First-principles data

| Crystal | Symmetry | System | Theory | Remark | Result |
|---|---|---|---|---|---|
| Ge1 S3 Si1 | P21/c | sheet, layer count 1 | HISS | - | ionization potential 6.72 eV |
| In4GaTe4Se | Imm2 | - | PET-OMAD-S (machine-learned potential) | - | volume 27.3 Å³/atom |
| Hf3 P1 | Cmcm | neutral Hf vacancy (10-fold site), 24-atom cell, Hf-rich growth conditions | DFT-PBEsol | - | formation energy 3.01 eV |
| Au1 Ba1 Ge1 In2 (100) | I4mm | 4.7 Å thick film | HSEsol | - | density of states within about 0.2 eV of the Fermi level 0.425 states/eV per atom |
| Al2 Co4 Sc1 Zr1 | P4/mmm | - | DFT-r2SCAN | - | formation energy -0.39 eV/atom |
| Cr1 O5 P1 Zn1 | P-1 | neutral O vacancy (site 1 of 3), 32 atoms/cell | DFT-PBEsol | - | net spin moment of the cell 0.000 μB; largest spin moment on one atom 2.456 μB |
| Na2Ba2UO2S4 | P-1 | Cd substituting for Na, 16.7% Cd | r2SCANh | doubtful | computed widest gap near the Fermi level 1.073 eV |
| Cr1 Cs2 F6 Na1 (110) | Fm-3m | 9.2 Å thick film | DFT-r2SCAN | - | largest spin moment on one atom 2.556 μB |
| ordered GeS0.5Se0.5 | - | sheet | DFT-r2SCAN | - | ionization potential 4.49 eV |
| BaTl2S2 | R-3m | Zn substituting for Tl, 1 in 14 | r2SCAN+rVV10 | - | computed widest gap near the Fermi level 0.793 eV; computed gap between filled and empty levels 0.460 eV |
| Hf2NbS3Te3 | P3m1 | - | v2-sregTM | - | density of states within about 0.4 eV of the Fermi level 0.424 states/eV per atom |
| BaScCuSe3 | P21/m | - | AM05 | - | hole mass (harmonic mean over directions) 0.645 m_e |